DFT results

According to MS-B86bl, Pb3SeO4I2 (Amm2) has a directionally averaged hole effective mass (harmonic mean) of 0.836 m_e. According to GGA-PBEsol, Hf2N2S (P-3m1) (at 4 GPa) has a mean atomic volume of 13.6 Å³ per atom. According to RPA@r2SCAN, SrCoO6I (P312) has a formation energy of -1.38 eV atom⁻¹. At the GGA-PBEsol level, BaSr2NiO4 (C2/c) (at 2.5 GPa) shows a lowest zone-centre optic mode frequency (negative when imaginary) of 77.54 1/cm. According to MACE-MPA-0 (machine-learned potential), LaPt2ZnSi2 (P-3m1) has a K0 of 117 GPa. At the PBEsol+DMFT level, VWCN (P3m1) (-0.8% uniaxial strain along [11-20]) shows a maximum dynamically screened moment of a d shell in the paramagnetic state of 0.082 Bohr magnetons, a maximum instantaneous local moment of a d shell of 1.730 Bohr magnetons and a mass enhancement factor of 1.182. At the r2SCAN-L level, Ti3Mg2 (R-3m) (-1.6% biaxial strain in the (0001) plane) shows a calculated E_gap of 0.00 eV. At the rSCAN level, BaSrCa2Sb2O (I4mm) (-2.4% biaxial strain in the (001) plane) shows a calculated lowest direct band-gap energy E_dir of 0.847 eV. At the HSE level, MgYZn4 (P6/mmm) (remark: without LO-TO splitting) shows a highest phonon wavenumber at q = 0 (without LO–TO splitting) of 236 1/cm. According to DFT-LDA, Hf2TeSe (Pc) has a mean atomic volume of 20.7 Å³ per atom. At the LDA+SOC level, Fr2KYCl6 (Fm-3m) shows a calculated lowest direct band-gap energy E_dir of 4.872 eV. According to GGA-PBEsol, gamma-Si3N4 (+3% biaxial strain in the (111) plane) has a lowest zone-centre optic mode frequency (negative when imaginary) of 289.7 1/cm. According to vdW-DF2, Cs2KPdCl5F (Cm) has a mean atomic volume of 30.5 Å³ per atom. According to HSE, Y3Co2Ga (P4/mmm) (-2.25% biaxial strain in the (001) plane) (remark: without LO-TO splitting) has a highest phonon wavenumber at q = 0 (without LO–TO splitting) of 188 1/cm. At the r²SCAN level, Ga2Al3P3As2 (R3m) (remark: without LO-TO splitting) shows a highest phonon wavenumber at q = 0 (without LO–TO splitting) of 455 1/cm. At the DFT-LDA level, WNi2 (Cmcm) shows a D(E) averaged from about 0.2 eV below to about 0.2 eV above EF of 0.436 states/eV per atom. According to HSE, Ni8LiCu3 (P-3m1) has a calculated E_gap of 0.00 eV. At the HSE level, Sn4MgS5 (R-3m) (on the lattice of Pb4MgS5) (remark: doubtful) shows a calculated lowest direct band-gap energy E_dir of 0.363 eV. At the r²SCAN level, GeSi5 (Imm2) (+2% uniaxial strain along [001]) shows a mean atomic volume of 20.7 Å³ per atom. At the HSE level, Zn2CdHgS3Se (Pm) shows a density of 5.473 g/cm3, an avg. NN distance rNN of 2.423 angstrom, a lattice constant a of 6.647 angstrom, a lattice parameter b of 4.012 angstrom, a unit-cell parameter c of 7.042 angstrom and a β (conventional cell) of 90.28 deg. At the r²SCAN level, PdAuNiSn (P3m1) (on the lattice of InAuNiSn) shows a calculated E_gap of 0.00 eV. At the PET-MAD-S 1.6 (machine-learned potential) level, InGa2B2P5 (R3m) (remark: without LO-TO splitting) shows a highest phonon wavenumber at q = 0 (without LO–TO splitting) of 724 1/cm. At the r²SCAN level, CsRbLa2O4 (P-6m2) (+3% biaxial strain in the (0001) plane, other dimensions held) shows an energy difference ΔE with respect to the unstrained lattice of 22.97 meV per atom and a direction-averaged in-plane stress σip (positive for tension) of 5.642 GPa. According to PBEsol+DMFT, MnS2 (R-3m) has a maximum dynamically screened moment of a d shell in the paramagnetic state of 2.913 Bohr magnetons and a maximum instantaneous local moment of a d shell of 3.185 Bohr magnetons.